Simulation summary

Task: estimate the DFT-LDA result for ZrNiSi [C2/m] (remark: doubtful: it includes the strain energy of another functional's geometry).
Answer: formation energy -0.88 eV atom⁻¹

Q: What does DFT (PBEsol) give for ordered Ba0.5Sr1.5MgAsP [Cm]?
A: The formation energy is -1.05 eV atom⁻¹.

Task: estimate the RPA@r2SCAN result for LaYC4 [Cmmm] (remark: doubtful: it includes the strain energy of another functional's geometry).
Answer: formation energy -0.28 eV atom⁻¹

Q: What does SevenNet-l3i5+D3(BJ) (machine-learned potential) give for In7P5As2 [R3m]?
A: The formation energy is -0.17 eV atom⁻¹.

Task: estimate the vdW-DF-C09 result for ZrTi2Pd [P4/mmm].
Answer: formation energy -0.31 eV atom⁻¹

Q: What does MACE-MPA-0 (machine-learned potential) give for Ca3BN3 [P4/mmm]?
A: The formation energy is -1.14 eV atom⁻¹.

Task: estimate the r2SCAN+rVV10 result for ordered Cd0.25Zn0.75S0.75Te0.25 [P3m1].
Answer: formation energy -0.79 eV atom⁻¹

Q: What does PBEsol+D3(BJ) give for K6B2Sb2AsP [P1] (remark: doubtful: it includes the strain energy of another functional's geometry)?
A: The formation energy is -0.23 eV atom⁻¹.

Task: estimate the vdW-DF-C09 result for PtNiS4 [P2/m] (remark: doubtful: it relaxed to a cell whose proportions differ from the given one's by over 8%).
Answer: formation energy -0.55 eV atom⁻¹

Q: What does HSE06 hybrid DFT give for Sr2In3Sn [Cm]?
A: The formation energy is -0.51 eV atom⁻¹.

Task: estimate the SevenNet-l3i5 (machine-learned potential) result for LiCaAs [P4/nmm] (remark: doubtful: it relaxed to a cell whose proportions differ from the given one's by over 8%).
Answer: formation energy -0.72 eV atom⁻¹

Task: estimate the DFT (PBEsol) result for ordered AgSbSe0.5S2.5 [Cm].
Answer: formation energy -0.07 eV atom⁻¹